Computed values

BH$_3$ on B-precovered Mo(321) (16.2 B/nm²), slab cell with a surface area of 1.11 nm²
functional: RPBE//rev-vdW-DF2
remark: the same calculation in rev-vdW-DF2 missed its lab check on clean surfaces; the search may have missed a lower arrangement of the layer
adsorption energy ΔE$_{ads}$ (exothermic negative): -2.20 eV
E$_{ads}$ − E$_{ads}$(clean surface), positive if weaker: 0.09 eV

alpha-cristobalite SiO$_2$ (101) surface carrying 4.9 × 10¹⁴ single silanols/cm², band of the O-H stretch of weakly hydrogen-bonded OH bonded to Si (the higher in wavenumber of 2 such; 3 modes per cell) at the reacting site before the step O-H* + HfCl4 → O-HfCl3* + HCl, 1.6 nm² per periodic cell
functional: r2SCAN+rVV10
remark: such values missed their lab check in r2SCAN+rVV10
intensity-weighted ⟨ν̃_harm⟩: 3772 cm-1
harmonic freq. (deuterated, H → D): 2747 cm-1

pristine Au(111) slab, band of the antisymmetric C-H stretch of CH3 bonded to N (4 modes per cell) at the reacting site after the step SiMe3(NMe2) → SiMe3* + NMe2*, 1.2 nm² per periodic cell
functional: DFT (PBEsol)
remark: such values missed their lab check in r2SCAN+rVV10; the real surface's full reconstruction is left out; the product may have lower forms
intensity-weighted ⟨ν̃_harm⟩: 2923 cm-1

4H-SiC in P63mc, Al on Si's site next to vanadium (V, which isn't a vacancy) on Si's site, 4H polytype, charge -1, spin 1/2, on the hexagonal site of Si and the quasi-cubic site of Si, about Cs symmetry, nucleus: Si with 4 C at 1.86 to 1.89 Å, 3.1 Å from the atom with the most spin, mean of 4 alike
functional: PBEsol on HSE06 geometries
∫(ρ↑ − ρ↓) dV over the atom's Voronoi cell: 0.010 electrons

amorphous In-Zn-O with In:Zn = 1:5, Zn atom (bonded to 4 O; 3.71 Å from the defect) at an O vacancy holding one H (charge +1; as H on metal; the missing O was bonded to 2 In and 2 Zn; nearest metals Zn at 1.9 Å, In at 2.2 Å, In at 2.4 Å, Zn at 2.7 Å and Zn at 3.6 Å)
functional: r2SCAN meta-GGA
remark: such values missed their lab check; a learned potential made the glass
electric quadrupole interaction constant C_Q(⁶⁷Zn): -22.7 MHz
EFG tensor asymmetry: 0.23

2H-WS2 (P63/mmc) with Ge on 2.08% of the S sites (7.7×10²⁰ cm⁻³), bulk layered crystal, periodic array of neutral dopants, at the undoped r2SCAN+rVV10 lattice, site symmetry 3m, no spin-orbit coupling
functional: r2SCAN on r2SCAN+rVV10 geometries
remark: not checked against measurements; another form is close in energy, and other methods may prefer it; its carriers are neither clearly free nor bound
total spin moment per impurity: 1.94 Bohr magnetons
site-projected magnetic moment of Ge: 0.27 Bohr magnetons
magnetic moment on the atoms neighboring Ge: 0.73 Bohr magnetons

amorphous phase of In-Ga-Zn-O with 1:1:4 cation stoichiometry, O atom (of those within 4 Å) whose 1s level changes most at interstitial H (charge -1)
functional: LAK on r2SCAN geometries
remark: such values missed their lab check; a learned potential made the glass; some sites include a lasting rearrangement of the glass; most sites probably have a lower form
mean magnitude of the ¹⁷O quadrupolar coupling constant C_Q over the 5 sites coordinated by 1 In and 3 Zn: 2.74 MHz

Hf-for-Si substitution near the HfO$_2$/Si(001) interface, 2.7 Å into the Si from interface 2, the lower (001) face of Si against HfO2, at a site bonded to 4 Si
functional: HISS
remark: one site in one model; not converged with the cell's size
ε(+1/0) − E$_{VBM}$, Si: 0.04 eV

reaction AlI3* → AlI2* + I* on Al-terminated θ-CuAl2(001) precovered with 2.2 Me-amd per nm², 1.83 nm² cell, Me-amd: N,N'-dimethylacetamidinate
functional: r2SCAN+rVV10//rev-vdW-DF2
remark: the same calculation in rev-vdW-DF2 missed its lab check on clean surfaces' barriers; the layer rearranges into a higher form than its reference, and a lower one may exist; the layer has a lower arrangement that the search missed
activation energy from the adsorbed reactant: 0.37 eV

diamond cubic Si in Fd-3m, Ge on Si's site next to interstitial Cu, charge 0, spin 1/2, about C2v symmetry, nucleus: Ge with 4 Si at 2.39 to 2.44 Å and 1 Cu at 2.79 Å, part of the defect, 2.79 Å from the atom with the most spin
functional: r2SCAN on HSE06 geometries
remark: probably depends on the cell's size
∫(ρ↑ − ρ↓) dV over the atom's Voronoi cell: 0.008 electrons

reaction Ni(tmeda)Cl2* → Ni(tmeda)Cl* + Cl* on Ni/Si-terminated NiSi(111) precovered with 3.9 I per nm², 1.54 nm² cell, tmeda: tetramethylethylenediamine
functional: harmonic transition-state theory on rev-vdW-DF2
remark: this method missed its lab check on clean surfaces' barriers; any barrier to entering the layer is left out; may be too fast, as any rise to the separated fragments isn't counted
log10 of the reactive uptake coefficient at 300 °C, excluding site blocking by the layer: 0.0

amorphous Ga-Zn oxide (Ga:Zn = 1:5), O atom (bonded to 1 Ga and 3 Zn; 2.77 Å from the defect) at an O vacancy holding two H (charge +2; as one H on metal and a hydroxyl; the missing O was bonded to 2 Ga and 1 Zn; nearest metals Ga at 1.7 Å, Zn at 2.0 Å, Ga at 2.9 Å, Zn at 3.0 Å and Ga at 3.3 Å)
functional: LAK on r2SCAN geometries
remark: such values missed their lab check; a learned potential made the glass; the sign means little, as η is near 1
nuclear quadrupole coupling constant C_Q of ¹⁷O: -2.00 MHz

α-alumina, Mg$_\text{Al}$-Cu$_\text{i}$ complex, ground-state configuration in each charge state
functional: HSE06 hybrid DFT
remark: not checked against measurements
charge-state +1 relaxation volume, Fermi level pinned to the valence band edge: 13.7 Å³
ΔV$_{rel}$ (q = +1, E$_F$ = E$_C$): 21.9 Å³

gallium nitride (GaN), Cd$_\text{Ga}$-Fe$_\text{Ga}$ complex, ground-state configuration in each charge state
functional: HSE06 hybrid DFT
remark: not checked against measurements
lowest principal elastic dipole moment at charge 0 (positive sign: defect expands the lattice): 6.5 eV
intermediate eigenvalue of the elastic dipole tensor in charge state 0 (positive for lattice expansion): 12.0 eV
largest principal value of the elastic dipole tensor in charge state 0 (positive for lattice expansion): 12.2 eV

Ni(CH3C(CH2)CH3)(tmeda)Cl adsorbed on Al-terminated Ni2Al3(10-11), tmeda: tetramethylethylenediamine
functional: rev-vdW-DF2
remark: a pose with a barely broken bond is lower; some starts fell apart, so it may be short-lived
minimum adsorbate–surface Cl–Al distance: 2.31 Å
maximum Ni-C bond length within the adsorbate: 2.00 Å
longest carbon-carbon bond length in the adsorbate: 1.52 Å
maximum Ni-N bond length within the adsorbate: 2.19 Å
maximum C-N bond length within the adsorbate: 1.48 Å
Ni–Cl bond length in the adsorbate: 2.33 Å

rhombohedral indium gallium zinc oxide (ZnInGaO$_4$) in R3m, Ge$_\text{Zn}$ defect, ordered approximant, net defect charge +2 e
functional: HSE06 (partly with r2SCAN force constants) + T-matrix
remark: not checked against measurements; the defect's scattering is probably a little low; a charged defect's resonance can depend on the cell's size; the real, disordered material conducts heat much less well
lowest resonant phonon-scattering frequency, sharp or broad, from the scattering phase shifts: 4.1 THz